Task: estimate the DFT-r2SCAN result for a Sb_Al center in CuAl2 (space group I4/mcm, tetragonal).
Answer: Sb magnetic moment 0 μ_B, relaxation volume ΔV_rel 9.9 Å3, nearest Sb–Cu separation 2.64 angstrom and nearest Sb–Al separation 2.74 angstrom